Fe3Ni20B6 (Fm-3m): calculated and measured properties

Lattice constant a. Calculations give 10.37 Å with r²SCAN, 10.45 Å with GGA-PBE and 10.33 Å with GGA-PBEsol. Measurements give 10.501 Å (Cr23C6 type (tau), metastable).